[optB88-vdW] MgZnSe₂ (P4/mmm): mean carrier speed at the Fermi energy = 3.394 10⁵ m/s
[LDA] GaBAsBi (R3m) (remark: doubtful): mean carrier speed at the Fermi energy = 9.310 10⁵ m/s
[r2SCAN] B2 YZn (Pm-3m): mean carrier speed at the Fermi energy = 3.899 10⁵ m/s
[PBE] CoZnTe₂ (P3m1), (11-20)-plane biaxial strain: -0.75%: mean carrier speed at the Fermi energy = 3.118 10⁵ m/s, largest local spin magnetic moment μ_spin = 1.681 μB, energy relative to the unstrained structure = 0.834 meV atom⁻¹, average of the two in-plane principal stresses (tension taken as positive) = -0.565 GPa
[PBEsol] CoRu (R-3m), on the lattice of CoFe: mean carrier speed at the Fermi energy = 4.725 10⁵ m/s, largest local spin magnetic moment μ_spin = 0.000 μB
[LDA] AlVGe₂ (R3m), P = 5 GPa: mean carrier speed at the Fermi energy = 2.316 10⁵ m/s
[r2SCAN+rVV10] MnRh (Pm-3m) (remark: doubtful): mean carrier speed at the Fermi energy = 4.050 10⁵ m/s
[PBE] Au3Cd (Pm-3m), at 6 GPa (remark: doubtful): mean carrier speed at the Fermi energy = 11.23 10⁵ m/s
[r2SCAN] hexagonal close-packed Ir, (0001)-plane biaxial strain: -2% (remark: doubtful): mean carrier speed at the Fermi energy = 5.848 10⁵ m/s
[PW91] NaSn₃ (Pm-3m), uniaxial strain ∥ [001]: -1.2% (remark: doubtful): mean carrier speed at the Fermi energy = 7.051 10⁵ m/s
[WC] WAl (Cmmm) (remark: doubtful): mean carrier speed at the Fermi energy = 6.918 10⁵ m/s
[PBE] NbW (R-3m) (remark: doubtful): mean carrier speed at the Fermi energy = 4.728 10⁵ m/s
[RPBE] B2 MnPd (Pm-3m) (remark: not the ground state; doubtful): mean carrier speed at the Fermi energy = 5.221 10⁵ m/s
[PBEsol] PdSe (P6₃/mmc), uniaxial strain ∥ [0001]: -1%: mean carrier speed at the Fermi energy = 4.532 10⁵ m/s, energy relative to the unstrained structure = 0.426 meV atom⁻¹, uniaxial stress (tension positive) = -0.946 GPa
[PW91] Au (Im-3m): mean carrier speed at the Fermi energy = 14.20 10⁵ m/s, second-order elastic constant C11 = 156.6 GPa, second-order elastic constant C12 = 159.9 GPa, second-order elastic constant C44 = 78.64 GPa
[RPBE] Pt3Cd (Pm-3m), on the lattice of Pt3Zn (remark: doubtful): mean carrier speed at the Fermi energy = 4.382 10⁵ m/s
[PBE] hexagonal MnTe, (0001)-plane biaxial strain: -2%: mean carrier speed at the Fermi energy = 3.302 10⁵ m/s, largest local spin magnetic moment μ_spin = 3.811 μB, average of the two in-plane principal stresses (tension taken as positive) = -1.511 GPa [experiment: unstrained MnTe (NiAs type, P63/mmc): ordered moment = 5 μB (for Mn)]
[PBEsol] MgSiSb₂ (P4/mmm) (remark: doubtful): mean carrier speed at the Fermi energy = 8.591 10⁵ m/s
[PBEsol] B2 PdCu (Pm-3m): mean carrier speed at the Fermi energy = 3.663 10⁵ m/s
[r2SCAN+rVV10] TiTaAl₂ (P4/mmm) (remark: doubtful): mean carrier speed at the Fermi energy = 4.395 10⁵ m/s
[PBEsol] Ni₂CuSn (P-6m2) (remark: doubtful): mean carrier speed at the Fermi energy = 4.308 10⁵ m/s
[PBEsol] Pt₂AuAg (P2/m), sheared by +1.8% between the [010] and [001] axes (remark: doubtful): mean carrier speed at the Fermi energy = 6.230 10⁵ m/s
[revPBE] WMoN₂ (P3m1), biaxially strained by +2% in the (10-10) plane, cell otherwise fixed (remark: doubtful): mean carrier speed at the Fermi energy = 3.298 10⁵ m/s
[LDA] NiAg (R-3m): mean carrier speed at the Fermi energy = 3.196 10⁵ m/s, largest local spin magnetic moment μ_spin = 0.144 μB
[PBE+D3] AgIn (R-3m): mean carrier speed at the Fermi energy = 12.13 10⁵ m/s
[PBE] CsCl-type RuSi (Pm-3m), on the lattice of RuAl (remark: doubtful): mean carrier speed at the Fermi energy = 8.019 10⁵ m/s
[PBEsol+D3] InAlNSb (P3m1), sheared by +4.5% between the [11-20] and [1-100] axes (remark: doubtful): mean carrier speed at the Fermi energy = 4.395 10⁵ m/s
[PBE] YGa₃ (Pm-3m) (remark: doubtful): mean carrier speed at the Fermi energy = 7.730 10⁵ m/s
[LDA] AgTl (P4/mmm) (remark: doubtful): mean carrier speed at the Fermi energy = 11.66 10⁵ m/s
[PBE] RhAl (P6₃/mmc) (remark: doubtful): mean carrier speed at the Fermi energy = 4.345 10⁵ m/s
[r2SCAN] HfN (P6₃/mmc), uniaxial strain ∥ [0001]: +1.6%, transverse dimensions constant (remark: doubtful): mean carrier speed at the Fermi energy = 6.722 10⁵ m/s
[LDA] NaCl-type AgF, (110)-plane biaxial strain: +0.5%: mean carrier speed at the Fermi energy = 2.243 10⁵ m/s, energy relative to the unstrained structure = -0.081 meV atom⁻¹, average of the two in-plane principal stresses (tension taken as positive) = -0.135 GPa